Computed values

Crystal & Symmetry & Theory & ρ [g/cc] & Average nearest-neighbour interatomic distance [Å] & Lattice parameter along the a axis [Å] & Cell parameter along the b axis [Å] & c-axis lattice parameter [Å] & Mean distance d_avg of the 6 nearest atoms from the Ca site [Å] \\
\hline
orthorhombic CaHgH3F & #38 & PBE+D3(BJ) & 5.022 & 2.015 & 3.366 & 6.921 & 7.457 & 2.246 \\